Computed values

PBEsol with spin–orbit coupling + Landauer transport run on Σ35 (513)[11-2] symmetric tilt grain boundary in rock-salt HfN (remark: the same calculation in r2SCAN missed its lab check on pure metals' clean boundaries) finished: area-specific resistance = 0.980 fΩ m², mean electron reflection probability = 52.4 %, Landauer conductance divided by cross-sectional area = 0.5341 ×10¹⁵ S/m²
r2SCAN + Landauer transport run on CsCl-type IrAl(110) on both sides of 7 atomic planes of N-terminated rock-salt TaN(111), stack listed bottom to top, 8:12:8 surface unit cells, maximum strain 3.2%, twist between close-packed rows of successive crystals 7° then 7° (remark: this method missed its lab check on sharp joins of pure metals; an idealized interface; a form of nearly equal energy has another resistance; sensitive to the Fermi level; a layer is distorted or partly rebuilt; may not be converged; tunneling, so only an order of magnitude) finished: area-specific resistance = 1160 fΩ m², mean electron reflection probability = 99.7 %, Landauer conductance divided by cross-sectional area = 0.0008567 ×10¹⁵ S/m²
r2SCAN + Landauer transport run on the fcc Rh(111) / about 10 Å of melt-quenched Ta2N / fcc Rh(111) junction, the lowest in energy of 3 small samples, listed from the bottom up, close-packed rows parallel, the two leads aligned (remark: this method missed its lab check on sharp joins of pure metals; a learned potential made the glass; the film has at least partly crystallized; it has moments that may be an artifact) finished: area-specific resistance = 2.99 fΩ m², mean electron reflection probability = 86.9 %, Landauer conductance divided by cross-sectional area = 0.2904 ×10¹⁵ S/m²
LAK + Landauer transport run on (21-34) twin-matrix interface in HCP hafnium (remark: the same calculation in r2SCAN missed its lab check) finished: area-specific resistance = 2.08 fΩ m², mean electron reflection probability = 52.2 %, Landauer conductance divided by cross-sectional area = 0.2511 ×10¹⁵ S/m²